First-principles data

* LaAg₆Al₂ (P4/mmm), Al-site Ge, 1 in 8: r²SCAN a 4.506 Å, cell parameter along the c axis 8.713 Å, mean distance between the dopant and its 5 nearest neighbours 2.634 Å, volume change per atom -0.373 %
* Ta7WC4 (Pm), Mo substituting for Ta (site 5 of 7), 1 in 14: r²SCAN a 5.368 Å, lattice parameter b 3.101 Å, cell parameter along the c axis 9.758 Å, mean distance between the dopant and its 3 nearest neighbours 2.163 Å, volume change per atom -0.604 %